DFT results

Within HSE06 ΔSCF on r2SCAN+rVV10 geometries, an O atom (in C5O5W; bonded to C; O-C 1.15 Å) of the adsorbed product of the step W(CO)6 → W(CO)5* + CO on hydroxylated monoclinic HfO₂(1̄11) surface (2.3 terminal OH/nm², 2.3 bridging OH/nm²) (coverage 0.76 per nm²) (remark: its lab check passed, but had no case like this; the product may have lower forms) is found to have a core-level O 1s binding energy (from the vacuum level of the adsorbate-free surface, calibrated to one measured line) of 537.61 eV and a core-level O 1s binding-energy shift (relative to the substrate's own line) of 2.41 eV.
Within PBEsol ΔSCF on r2SCAN+rVV10 geometries, a surface O atom (bonded to H and Si, and to Zr of the adsorbate; donating an H bond to O; level with the adsorbate-free surface's top heavy atom) beside intact adsorbed ZrCl4 on hydroxylated α-quartz SiO₂(101̄0) with 7.6 vicinal silanol groups per nm² (coverage 0.76 per nm²) (remark: its lab check passed, but had no case like this) is found to have a core-level O 1s binding energy (from the vacuum level of the adsorbate-free surface, calibrated to one measured line) of 538.62 eV and a core-level O 1s binding-energy shift (relative to the substrate's own line) of 0.55 eV.
An O atom (bonded to Ga and As of the surface) of adsorbed atomic O on clean GaAs(110) slab (coverage 0.74 per nm²) was studied in PBEsol ΔSCF on r2SCAN+rVV10 geometries (remark: its lab check passed, but had no case like this; a bond of the surface opens), where its core-level O 1s binding energy (from the vacuum level of the adsorbate-free surface, calibrated to one measured line) equals 534.92 eV.
A surface O atom (bonded to H and Zr; accepting an H bond from O; 0.4 Å above the adsorbate-free surface's top heavy atom) beside intact adsorbed SiH(NMe2)3 on hydroxylated monoclinic ZrO₂(1̄11) surface (4.5 bridging OH/nm²) (coverage 0.75 per nm²) was studied in r2SCAN ΔSCF on r2SCAN+rVV10 geometries (remark: its lab check passed, but had no case like this; a bond of the surface opens), where its core-level O 1s binding energy (from the vacuum level of the adsorbate-free surface, calibrated to one measured line) equals 535.37 eV, its core-level O 1s binding-energy shift (relative to the substrate's own line) equals 0.71 eV, its initial-state part of the O 1s shift (relative to the substrate's own line) equals -0.30 eV and its final-state (screening) part of the O 1s shift (relative to the substrate's own line) equals 1.01 eV.
An O atom (in CH3AlClO3; bonded to 2 O) of the adsorbed product of the step O-AlMeCl* + O3 → O-AlCl(CH2-OOOH)* (earlier: AlMe2Cl monomer binds at O-H and loses Me as CH4) on hydroxylated (0001) surface of α-Al₂O₃ with a bridging OH density of 15.3 nm⁻² (coverage 0.73 per nm²) was studied in PBEsol ΔSCF on r2SCAN+rVV10 geometries (remark: its lab check passed, but had no case like this; the product may have lower forms; less sure, as electrons probably drifted into a level that the hole pulls down), where its core-level O 1s binding energy (from the vacuum level of the adsorbate-free surface, calibrated to one measured line) equals 538.95 eV and its core-level O 1s binding-energy shift (relative to the substrate's own line) equals 4.61 eV.
Within HSE06 ΔSCF on r2SCAN+rVV10 geometries, a surface O atom (bonded to 2 Zn, and to B of the adsorbate; 1.8 Å below the adsorbate-free surface's top heavy atom) beside reacted B2H6 (rearranged) on fluorinated wurtzite ZnO(101̄0) with 11.9 F per nm² (coverage 0.75 per nm²) (remark: its lab check passed, but had no case like this; the surface is metastable, as it has a lower form; other products may be lower) is found to have a core-level O 1s binding energy (from the vacuum level of the adsorbate-free surface, calibrated to one measured line) of 537.74 eV and a core-level O 1s binding-energy shift (relative to the substrate's own line) of 0.49 eV.
An O atom (bonded to 2 Hf at 1.99 to 2.11 Å and 2 Zr at 2.14 to 2.82 Å; 3.3 Å from the defect's centre; 3.9 Å into the orthorhombic Hf0.5Zr0.5O2 from the electrode's outer plane that the polarization points towards) at N on O's site (1.5 Å outside the electrode's outer plane that the polarization points towards) in a stack of TiN(111)/Hf₀.₅Zr₀.₅O₂ (orthorhombic)/TiN(111) + 5.6 O/nm² was studied in r2SCAN ΔSCF (remark: atoms' shifts narrowly missed their lab check; one small model of the interface; the oxide has a head-to-head domain wall; the oxide's binding energies are probably too high), where its core-level O 1s binding energy (from the Fermi level, calibrated to one measured line) equals 531.46 eV.
Within PBEsol ΔSCF on r2SCAN+rVV10 geometries, an O atom (in C2F3O2; bonded to C, and to 2 Y of the surface) of the adsorbed product of the step OH* + CF3COOH → O2CCF3* + H2O on bixbyite-phase Y₂O₃(111) after hydroxylation, with 3.1 OH/nm² in bridging positions (coverage 0.52 per nm²) (remark: its lab check passed, but had no case like this; the product may have lower forms) is found to have a core-level O 1s binding energy (from the vacuum level of the adsorbate-free surface, calibrated to one measured line) of 536.59 eV and a core-level O 1s binding-energy shift (relative to the substrate's own line) of 3.45 eV.
Within r2SCAN ΔSCF on r2SCAN+rVV10 geometries, an O atom (in C2CoNO3; bonded to C; O-C 1.17 Å) of reacted Co(CO)3(NO) (split into C2CoNO3 (on Ir) and CO (on Ir)) on adsorbate-free Ir(111) (coverage 0.98 per nm²) (remark: its lab check passed, but had no case like this; other products may be lower) is found to have a core-level O 1s binding energy (from the Fermi level, calibrated to one measured line) of 530.95 eV.
Within r2SCAN ΔSCF on r2SCAN+rVV10 geometries, an O atom (bonded to C and Ti, and to 2 Mo of the surface) of intact adsorbed Ti(OiPr)4 on adsorbate-free Mo(110) (coverage 0.65 per nm²) (remark: its lab check passed, but had no case like this) is found to have a core-level O 1s binding energy (from the Fermi level, calibrated to one measured line) of 532.03 eV.
Within PBEsol ΔSCF on r2SCAN+rVV10 geometries, an O atom (in CHO2; bonded to C, and to Ga of the surface; accepting an H bond from O) of reacted HCOOH (split into CHO2 (on Ga) and H (on O)) on hydroxyl-covered β-Ga₂O₃(010) slab with 5.8 terminal and 5.8 bridging OH per nm² of surface (coverage 0.73 per nm²) (remark: its lab check passed, but had no case like this; other products may be lower) is found to have a core-level O 1s binding energy (from the vacuum level of the adsorbate-free surface, calibrated to one measured line) of 537.21 eV and a core-level O 1s binding-energy shift (relative to the substrate's own line) of 1.44 eV.
An O atom (in C4CrO4; bonded to C, and to Rh of the surface; one of 2 alike) of reacted Cr(CO)6 (split into C4CrO4 (on Rh) and 2 × CO (on Rh)) on adsorbate-free Rh(111) (coverage 1.01 per nm²) was studied in RPBE ΔSCF on r2SCAN+rVV10 geometries (remark: its lab check passed, but had no case like this; other products may be lower), where its core-level O 1s binding energy (from the Fermi level, calibrated to one measured line) equals 531.00 eV.